Simulation summary

monoclinic Ga2AlP3 in No. 8, Cm configuration, 50% heteroatomic pairs
functional: PBEsol+D3(BJ)
E_rel (reference: Cm ordering, 44% unlike pairs): 0.205 meV per atom